Calculated properties

Formula	Space group	Method	Result
thallium(I) orthoborate	P-62m	rev-vdW-DF2	density 6.23 g/cm³; energy above competing phases 215 meV/atom
SnAgSbSe3	P3m1	r2SCAN+rVV10	density 6.56 g/cm³; energy above competing phases 36 meV/atom; cohesive energy 3.21 eV/atom
CuPt-ordered InGaSb2	R3m	r2SCAN+rVV10	density 5.63 g/cm³; energy above competing phases 24 meV/atom; cohesive energy 3.00 eV/atom
Ru2Ga2Cu3CaO12	C2/m	DFT (r2SCAN)	density 6.35 g/cm³; energy above competing phases 7 meV/atom; cohesive energy 4.80 eV/atom
BaCa4Sb4	Cmce	r2SCAN+rVV10	density 4.38 g/cm³; energy above competing phases 98 meV/atom; cohesive energy 3.60 eV/atom
EuBaCs2Cl6	Cmc21	DFT (PBE)	density 3.11 g/cm³; energy above competing phases 40 meV/atom; cohesive energy 3.68 eV/atom
CdSiF6	R-3	r2SCAN+rVV10	density 4.06 g/cm³; energy above competing phases 72 meV/atom; cohesive energy 4.49 eV/atom
AlAu2Ca	R-3m	DFT (r2SCAN)	density 8.83 g/cm³; energy above competing phases 41 meV/atom; cohesive energy 3.81 eV/atom; states at Fermi level 0.43 per eV per atom